Compound; Symmetry; Case; Method; Remark; Conduction-band effective mass [m_0]
beta-Mn2V2O7; C2/m; -1.5% uniaxial strain along [100]; r²SCAN; -; 1.41
trigonal ordered CdS0.5Se0.5; P3m1; +2.25% biaxial strain in the (11-20) plane, other dimensions held; GGA-PBEsol; -; 0.07
orthorhombic CsGeI2Br; Pmmm; +2% uniaxial strain along [100]; GGA-PBEsol; doubtful; 0.19
trigonal ScGe2SbTe5; P3m1; -; rev-vdW-DF2; doubtful; 0.26
monoclinic W3MoSe4Te4; Pm; +1.2% uniaxial strain along [100]; rev-vdW-DF2; -; 0.50
monoclinic ordered Ge0.25Si0.75O2; C2/m; +1% biaxial strain in the (100) plane; GGA-PBE; -; 0.40
monoclinic CaMnO2; C2/m; -; GGA-PBE; -; 0.92
hexagonal GaBNP; P-6m2; +0.5% biaxial strain in the (0001) plane; DFT-LDA; -; 0.20
orthorhombic LaTaO4; Cmc2_1; +0.5% biaxial strain in the (001) plane; DFT-LDA; -; 1.12
InGa2AlO6; Cm; -; PBEsol+D3(BJ); -; 0.24
cubic ordered Ge0.5Si0.5O2; F-43m; on the lattice of SnSiO4; GGA-PBE; -; 0.35
cubic ordered Al0.25In0.75N; P-43m; -; WC; -; 0.07
monoclinic TiS3; P2_1/m; +1.5% biaxial strain in the (001) plane; PBE+D3(BJ); -; 0.89
monoclinic PbAl2O4; Cc; on the lattice of PbGa2O4; GGA-PBEsol; -; 0.91
rhombohedral ordered AlAs0.5Sb0.5; R3m; -; PBE+D3; -; 0.08
InBN2; P3m1; -; WC; -; 0.18
monoclinic Hf3ZrS7Se; Cm; +2.4% uniaxial strain along [010]; PBE+D3(BJ); -; 0.52
orthorhombic BaPbZr2O6; Amm2; -3% biaxial strain in the (100) plane; GGA-PBEsol; doubtful; 0.62
tetragonal Cu2GaAlTe4; I-4; +2.4% uniaxial strain along [100], other dimensions held; PBE+D3(BJ); doubtful: the gap is so narrow that the bands may be inverted; 0.04
SnGeSi2O8; Immm; at 3 GPa; GGA-PBEsol; -; 0.31
tetragonal LaBi2O4Cl; P4/mmm; +0.75% shear strain between [110] and [001]; r²SCAN; -; 0.30
orthorhombic TiSi2O6; C222; -; DFT-LDA; doubtful; 3.11
monoclinic Si2GeO6; C2; +1.2% biaxial strain in the (001) plane; GGA-PBE; -; 0.53
monoclinic ordered Sn0.5Si0.5O2; P2; +2% uniaxial strain along [010]; mBJ; -; 0.67